{"formula": "MgScV2N", "sg": "P4/mmm", "xc": "DFT (PBEsol)", "density of electronic states g(E) within roughly 0.2 eV on either side of the Fermi level [states/eV per atom]": 0.817, "polycrystalline shear modulus in the Voigt-Reuss-Hill approximation [GPa]": 57.93, "Hill Young's modulus E_H [GPa]": 154.1, "elastic constant C11 [GPa]": 234.1, "elastic constant C12 [GPa]": 187.5, "elastic constant C13 [GPa]": 62.46}
{"formula": "ordered BeSn0.5Si0.5As2", "sg": "I-4", "case": "biaxially strained by -1.6% in the (110) plane", "xc": "HISS", "calculated minimum direct band gap [eV]": 1.675, "E_strain [meV per atom]": 6.220, "average of the two in-plane principal stresses (tension taken as positive) [GPa]": -3.142}
{"formula": "wurtzite GaAs", "sg": "P63mc", "xc": "TPSSh", "calculated band gap [eV]": 1.16, "experiment": "GaAs (sphalerite, F-43m): band gap = 1.43 eV (at Γ)"}
{"formula": "Cd4SSe2Te", "sg": "I-42m", "case": "on the lattice of Hg4SSe2Te", "xc": "HLE17", "calculated minimum direct band gap [eV]": 1.423}
{"formula": "TaTiSiC3", "sg": "P3m1", "xc": "DFT (PBEsol)", "lowest optical phonon frequency at Γ (imaginary shown as negative) [cm⁻¹]": 79.28}
{"formula": "Sr2RuGaO6", "sg": "Fm-3m", "xc": "SCAN+rVV10", "remark": "not the ground state", "atomic volume [Å³/atom]": 11.8}
{"formula": "ordered Zr1.5Ti0.5ZnN", "sg": "Pm", "xc": "PET-OMat-S (machine-learned potential)", "bulk modulus [GPa]": 119}
{"formula": "Ni2CuAl5", "sg": "Pm", "xc": "DFT-LDA", "density of electronic states g(E) within roughly 0.2 eV on either side of the Fermi level [states/eV per atom]": 0.360}